chlorinated α-Al2O3(0001), with 5.1 terminal Cl and 5.1 bridging OH per nm², etch step *AlCl + *OH + HCl(g) → *AlCl-Cl + H2O(g) (HCl turning OH into H2O), 1.37 nm² surface cell | r2SCAN+rVV10 | new Al–Cl bond length in the product: 2.15 Å
SiO2 (nitrided) on SiC (4H polytype, polar planes), C atom (bonded to 1 C at 1.67 Å and 3 Si at 1.89 to 1.92 Å; 0.0 Å from the defect's centre; at the interface at the Si face (0001) of 4H-SiC) at a C dangling bond (backed by three Si, a C adatom over a second-layer C) (charge +1; at the interface at the Si face (0001) of 4H-SiC) in a stack | HSE06 ΔSCF (remark: atoms' shifts narrowly missed their lab check; one small model of the interface) | C 1s chemical shift relative to the same atom in the absence of the defect: 1.70 eV